Computed values

crystal & space group & case & method & D(E) averaged from about 0.4 eV below to about 0.4 eV above EF [states/eV per atom] & spin polarization near EF [%] & largest on-site spin moment [μ_B] \\
\hline
YMnC2 & Cmcm & spins parallel & PBEsol & 0.438 & -8.69 & 1.485 \\